tetragonal Sc-Mg-Pt compound Sc4MgPt5 (P4/mmm, no. 123) / DFT (r2SCAN) / ε_2 at 0.5 eV excluding the intraband (Drude) term 73 / ε_2 at 0.75 eV excluding the intraband (Drude) term 21 / ε_2 at 1 eV excluding the intraband (Drude) term 15 / ε_2 at 1.25 eV excluding the intraband (Drude) term 11 / ε_2 at 1.5 eV excluding the intraband (Drude) term 10 / ε_2 at 2 eV excluding the intraband (Drude) term 8.1
monoclinic Tl2NiGeO6 (C2/m, no. 12) / r2SCAN+U / electron effective mass m* 0.21 m_0
La2TlGe2 (P4/mbm) / DFT (r2SCAN) / average QTAIM atomic volume of La 24.2 Å^3 / average QTAIM atomic volume of Tl 32.8 Å^3 / average QTAIM atomic volume of Ge 27.3 Å^3
tetragonal indium tin telluride InSn2Te4 (I-42d, no. 122) / hybrid DFT (HSE06) / theoretical E_gap with SO coupling 0.00 eV
monoclinic C7H15ClN2O (P2_1, no. 4) / hybrid DFT (HSE06) / theoretical minimum direct band gap 6.75 eV / theoretical E_gap with SO coupling 6.68 eV
monoclinic CsMnGa2(PO4)3·2H2O (C2/c, no. 15) / r2SCAN+U / Cs-site V_zz 6.14 ×10²¹ V/m² / quadrupole asymmetry parameter for cesium 0.11 / Cs quadrupolar coupling constant C_Q (absolute value) 0.509 MHz / highest Cs NQR frequency 0.109 MHz / Mn-site V_zz -4.04 ×10²¹ V/m² / quadrupole asymmetry parameter for manganese 0.25
orthorhombic barium rhodium germanide Ba2Rh5Ge4 (Fmmm, no. 69) / DFT (r2SCAN) / Ge quadrupolar coupling constant C_Q (absolute value) 41.4 MHz / highest Ge NQR frequency 6.72 MHz
rhombohedral bismuth iron fluoride BiFeF6 (R-3, no. 148) / r2SCAN+U / K_0 15 GPa
trigonal C6H18Cl2N18O4Zn (P3, no. 143) / r2SCAN+rVV10 / average partial charge on zinc by Bader partitioning 1.30 e / average partial charge on carbon by Bader partitioning 1.36 e / average partial charge on oxygen by Bader partitioning -1.06 e / average partial charge on nitrogen by Bader partitioning -0.83 e / average partial charge on hydrogen by Bader partitioning 0.40 e / average partial charge on chlorine by Bader partitioning 1.28 e
monoclinic LiAlAs2O7 (C2, no. 5) / DFT (r2SCAN) / shear modulus μ 54.9 GPa / elastic modulus 143 GPa / ν 0.30 / volumetric mass density 4.13 g/cm³ / bulk modulus 119 GPa / universal anisotropy 1.1 [expt.: LiAlAs2O7 (monoclinic): density = 4.146 g/cm³ (calculated from lattice parameters, X-ray)]
hexagonal LaPrH2Cl4 (P-6m2, no. 187) / hybrid DFT (HSE06) (remark: 4f levels left out) / theoretical minimum direct band gap 5.42 eV
monoclinic indium chromium fluoride In2CrF5 (C2/m, no. 12) / r2SCAN+U+rVV10 / per-atom electron population of the occupied F(2p) states 5.6 / occupied F 2p band center relative to the valence band maximum -5.36 eV